Calculated properties

When a neutral Ga vacancy defect (4-fold site) in ordered BaIn2.5Ga1.5 (P-4m2) (periodic cell with 30 atoms) is calculated with HSE06, the density of states within about 0.4 eV of the Fermi level is 0.247 states/eV per atom.

We ran HSE12s on Mg6LaCu2 (P4/mmm) and found that its density of states within about 0.4 eV of the Fermi level is 0.467 states/eV per atom.

We ran optB88-vdW on a neutral Rh vacancy defect (next to 3 Cu, 6 Rh and 5 Ti) in Ti2Rh3Cu (P-3m1) (periodic cell with 36 atoms) and found that its density of states within about 0.4 eV of the Fermi level is 0.501 states/eV per atom.

We ran r²SCAN+rVV10 on Hf3Zr3FeSn2 (P-62m) and found that its density of states within about 0.4 eV of the Fermi level is 0.859 states/eV per atom and its energy of mixing from Zr6FeSn2 and Hf6FeSn2 in the P-62m structure is 36.19 meV/atom.

We ran PBEsol on a neutral interstitial N atom in neptunium trihydride (NpH3) (P-3m1) (periodic cell with 48 atoms) and found that its density of states within about 0.4 eV of the Fermi level is 1.074 states/eV per atom, its net spin moment of the cell is 0.002 μB and its largest spin moment on one atom is 2.732 μB.

When Zr2Nb2WC5 (Cm) is calculated with PBEsol, the density of states within about 0.4 eV of the Fermi level is 0.311 states/eV per atom.

We ran PBEsol on Ti3CrAl2C2 (P3m1) and found that its density of states within about 0.4 eV of the Fermi level is 0.484 states/eV per atom.

When Zn on the Pt site (next to 8 Al, 2 Cu and 1 Pt) in Pt2NiCuAl6 (Cm) (1 out of 6) is calculated with HSE06, the density of states within about 0.4 eV of the Fermi level is 0.165 states/eV per atom.

When La4BiAs2Te (P2/m) is calculated with HSE12s, the density of states within about 0.4 eV of the Fermi level is 0.278 states/eV per atom.

We ran PBEsol on a neutral Ga vacancy (site 3 of 5) in Ga5N2P2Sb (Cm) (30-atom cell) and found that its density of states within about 0.4 eV of the Fermi level is 0.192 states/eV per atom.

We ran TM on Sc8SnSb5 (I-4) and found that its density of states within about 0.4 eV of the Fermi level is 0.921 states/eV per atom.

We ran PBEsol on Zr4InC2S (P-6m2) and found that its density of states within about 0.4 eV of the Fermi level is 0.278 states/eV per atom.

We ran vdW-DF-cx on a neutral Li interstitial in HgBa2CuO4 (P4/mmm) (32-atom cell) and found that its density of states within about 0.4 eV of the Fermi level is 0.266 states/eV per atom.

We ran r²SCAN-L on Bi on the Zr site (site 1 of 2) in Zr2Ti3NbN6 (P3m1) (1 out of 8) and found that its density of states within about 0.4 eV of the Fermi level is 0.407 states/eV per atom.

When Sn on the In site in Sc10In3Te3 (P-62m) (1 out of 6) is calculated with LDA, the density of states within about 0.4 eV of the Fermi level is 0.894 states/eV per atom.

When a neutral Rh vacancy in Rh (Fm-3m) (27-atom cell) is calculated with PBEsol, the density of states within about 0.4 eV of the Fermi level is 1.437 states/eV per atom.

When In on the Sn site in Rh7Sn (Fm-3m) (1 out of 4) is calculated with PBEsol, the density of states within about 0.4 eV of the Fermi level is 1.091 states/eV per atom.

When Ta3Si5C8 (P3m1) is calculated with PBEsol, the density of states within about 0.4 eV of the Fermi level is 0.312 states/eV per atom, the shear modulus (Hill average) is 99.64 GPa, the Young's modulus (Hill average) is 258.4 GPa, the elastic constant C11 is 408.5 GPa, the elastic constant C12 is 118.2 GPa and the elastic constant C13 is 106.2 GPa.

When a neutral P-on-Pt antisite defect (next to 3 Sb) in ordered LaPtSb0.5P0.5 (P3m1) (periodic cell with 24 atoms) is calculated with HSE06, the density of states within about 0.4 eV of the Fermi level is 0.373 states/eV per atom.

When Ir on the Ga site in L12 Fe3Ga (1 out of 8) is calculated with r²SCAN, the density of states within about 0.4 eV of the Fermi level is 0.595 states/eV per atom, the spin polarisation near the Fermi level is -45.05 % and the largest spin moment on one atom is 2.664 μB.

We ran HSE06 on a neutral Pt vacancy defect (site 1 of 2) in NbPt3 (I4/mmm) (periodic cell with 36 atoms) and found that its density of states within about 0.4 eV of the Fermi level is 0.368 states/eV per atom.

When F on the S site (next to 2 Cu and 2 Ge) in copper germanium sulphide (Cu2GeS3) (Imm2) (1 out of 15) is calculated with PBEsol, the density of states within about 0.4 eV of the Fermi level is 0.263 states/eV per atom.

When Zr4GaPN2 (P-6m2) is calculated with r²SCAN, the density of states within about 0.4 eV of the Fermi level is 0.292 states/eV per atom.

We ran r²SCAN on a neutral Zr vacancy defect (site 2 of 2) in a sheet of Zr3TaSe8 (periodic cell with 36 atoms) and found that its density of states within about 0.4 eV of the Fermi level is 0.303 states/eV per atom.